NaInS2 (R-3m, no. 166) by LDA -> lowest q = 0 optical phonon frequency ν_opt (minus sign if imaginary) 129.5 cm⁻¹